DFT results

compound; space group; case; functional; remark; result
In2Ga2S3Se3; Cm; -; r²SCAN+D3(BJ); -; "cell parameter a 6.594 Å; b-axis lattice constant 3.771 Å; c lattice constant 18.73 Å"
Nb2ZrSi2C5; P3m1, no. 156; P_C (next to 3 Nb and 1 Si), 1 in 20; r2SCAN; -; "cell parameter a 3.306 Å; c lattice constant 14.10 Å; mean distance between the dopant and its 4 nearest neighbours 2.349 Å; relative change in volume per atom 2.227 %"
TiTlCs2Cl6; Fm-3m, no. 225; Pt_Ti, 1 in 4; r2SCAN; -; "cell parameter a 10.89 Å; relative change in volume per atom -0.972 %"
Ni2HfCa; P4/mmm, no. 123; Cd_Ca, 25% Cd; r2SCAN; -; "cell parameter a 3.202 Å; c lattice constant 6.723 Å; mean distance between the dopant and its 14 nearest neighbours 3.118 Å; relative change in volume per atom -3.470 %"
magnesium pyrosulfate; P-1, no. 2; Ca_Mg (site 1 of 2), 1 in 4; HSE06; -; "cell parameter a 5.018 Å; b-axis lattice constant 7.134 Å; c lattice constant 8.461 Å; mean distance between the dopant and its 6 nearest neighbours 2.313 Å; relative change in volume per atom 5.303 %"
Ba2V2O5; P4/mmm; -; r2SCAN; -; "cell parameter a 3.889 Å; c lattice constant 8.114 Å"
Sn3HfS3Se5; P3m1, no. 156; Sb_S (site 3 of 3), 1 in 9; rVV10; -; "cell parameter a 3.874 Å; c lattice constant 23.70 Å; mean distance between the dopant and its 3 nearest neighbours 3.005 Å; relative change in volume per atom 0.566 %"
Zr2S; P-3m1, no. 164; Te_S, 1 in 9; r2SCAN; -; "cell parameter a 3.545 Å; c lattice constant 5.752 Å; mean distance between the dopant and its 6 nearest neighbours 2.757 Å; relative change in volume per atom 2.695 %"
Al4CN2O; I-42m, no. 121; -; r2SCAN; -; "cell parameter a 4.393 Å; c lattice constant 8.953 Å"
CdLiRbS2; F222, no. 22; -; HSE06; -; "cell parameter a 4.207 Å; c lattice constant 13.96 Å; theoretical density 3.615 g/cm3; avg. NN distance rNN 2.759 Å; Cd–neighbour distance averaged over the 4 closest atoms 2.545 Å"
W2Se3Te; P1; Sb substituting for Se (site 6 of 6), 1 in 12; r²SCAN+D3(BJ); -; "cell parameter a 3.371 Å; b-axis lattice constant 5.815 Å; c lattice constant 13.93 Å; mean distance between the dopant and its 3 nearest neighbours 2.754 Å; relative change in volume per atom 1.291 %"
BiGa2Sr5; I4/mcm, no. 140; Sn_Ga (site 2 of 2), 12.5% Sn; r2SCAN; -; "cell parameter a 8.584 Å; c lattice constant 15.73 Å; d_avg (doped site to nearest atom) 2.905 Å; relative change in volume per atom 0.730 %"
AgAu2Pd5; Pbam, no. 55; -; r2SCAN; -; "cell parameter a 5.641 Å; b-axis lattice constant 11.29 Å; c lattice constant 3.973 Å"
ordered ZnS0.5Te0.5; R3m, no. 160; -; r2SCAN; -; "cell parameter a 4.074 Å; c lattice constant 19.98 Å"
In2Au2Ca; P-1, no. 2; Tl_In (5-fold site), 1 in 12; r2SCAN; -; "cell parameter a 4.813 Å; b-axis lattice constant 5.353 Å; c lattice constant 9.445 Å; mean distance between the dopant and its 5 nearest neighbours 2.933 Å; relative change in volume per atom 0.409 %"
ordered Mg0.5Hg0.5O; R-3m, no. 166; Cu_Mg, 1 in 13; r2SCAN; -; "cell parameter a 3.195 Å; c lattice constant 18.05 Å; mean distance between the dopant and its 6 nearest neighbours 2.102 Å; relative change in volume per atom -0.212 %"
15R-zinc sulphide; -; Sb_S (site 4 of 5), 6.67% Sb; PBEsol; -; "cell parameter a 3.806 Å; c lattice constant 47.23 Å; mean distance between the dopant and its 4 nearest neighbours 2.545 Å; relative change in volume per atom 2.660 %"
Nb2PdSe6; C2/m, no. 12; -; r²SCAN+rVV10; -; "cell parameter a 12.60 Å; b-axis lattice constant 3.386 Å; c lattice constant 10.47 Å"
Co4Ni2Cu; P3m1; Ru substituting for Co (site 6 of 8), 12.5% Ru; PBEsol; -; "cell parameter a 2.495 Å; c lattice constant 28.05 Å; mean distance between the dopant and its 12 nearest neighbours 2.507 Å; relative change in volume per atom 2.841 %"
L12 Pt3Fe; Pm-3m, no. 221; Sc_Pt, 16.7% Sc; r2SCAN; not the ground state; "cell parameter a 3.917 Å; mean distance between the dopant and its 12 nearest neighbours 2.770 Å; relative change in volume per atom 2.057 %"
TaAt4; C2/m; -; r²SCAN+D3(BJ); -; "cell parameter a 13.72 Å; b-axis lattice constant 7.897 Å; c lattice constant 9.655 Å"
CuPtBa2; R3m, no. 160; -; r2SCAN; -; "cell parameter a 4.497 Å; c lattice constant 25.34 Å; theoretical density 5.986 g/cm3; avg. NN distance rNN 2.940 Å; shortest interatomic distance 2.596 Å"
manganese(II) nitride; I4/mmm, no. 139; F_N, 1 in 16; PBEsol; -; "cell parameter a 2.831 Å; c lattice constant 11.60 Å; mean distance between the dopant and its 6 nearest neighbours 2.151 Å; relative change in volume per atom 1.353 %"
Zn2HgCd4S7; Cm, no. 8; -; r2SCAN; -; "cell parameter a 13.49 Å; b-axis lattice constant 4.040 Å; c lattice constant 12.20 Å"